GeHf$_{2}$O$_{6}$ (C222, orthorhombic) | MACE-MPA-0 (machine-learned potential) | mean atomic volume: 22.2 Å³ per atom
Ag$_{2}$La (Imma, orthorhombic) | GGA-PBEsol | N(E) within ~0.4 eV of E$_{F}$: 0.783 states/eV per atom
ordered Al$_{1.5}$Ga$_{0.5}$O$_{3}$ (Cm, monoclinic), Pb replacing Al (site 1 of 3), 1 in every 9 substituted | optB86b-vdW | total spin moment per cell: 0.944 μB | largest atomic spin magnetic moment: 0.264 μB
beta-Ga2O3 (C2/m) | PBE0@PBE | calculated widest band gap in the vicinity of the Fermi level: 4.771 eV | calculated HOMO-LUMO gap: 4.771 eV; vs observed: band gap = 4.9 eV (monoclinic)
Zn$_{2}$Li$_{2}$SbP (P-4m2, tetragonal) | PET-MAD-S 1.6 (machine-learned potential) | mean atomic volume: 18.2 Å³ per atom
lead(II) selenide (PbSe) (Cmcm, orthorhombic), freestanding sheet, 2 monolayers | HSEsol | calculated bandgap energy: 1.54 eV; vs observed: bulk PbSe (NaCl type, Fm-3m): band gap = 0.26 eV (at L)
ordered AlAs$_{0.25}$P$_{0.75}$ (P-43m, cubic) | GGA-PBEsol (remark: doubtful) | static k value: 10.8
BiAu$_{2}$In (P-6m2, hexagonal), Al replacing In, 1 in every 8 substituted | GGA-PBEsol (remark: doubtful) | energy of substitution: 0.10 eV
defect chalcopyrite zinc gallium telluride (I-4, tetragonal) | WC | calculated bandgap energy: 0.91 eV; vs observed: band gap = 1.35 eV (defect chalcopyrite, 298 K)
Pt$_{2}$S$_{2}$SeTe (P3m1, trigonal), neutral S antisite on the Pt site (next to 3 S and 3 Se), cell size N$_{atoms}$ = 24 | rev-vdW-DF2 | N(E) within ~0.4 eV of E$_{F}$: 0.273 states/eV per atom
NiCoSi$_{2}$(1 0 0) surface (Pmn2$_{1}$, orthorhombic), 6.3 Å slab | GGA-PBE | N(E) within ~0.2 eV of E$_{F}$: 0.518 states/eV per atom
hafnium (Hf) (Fm-3m, cubic), neutral C at an interstitial site, 27-atom supercell, elemental reference states | r²SCAN (remark: doubtful: it includes the strain energy of another functional's geometry) | formation enthalpy: -2.38 eV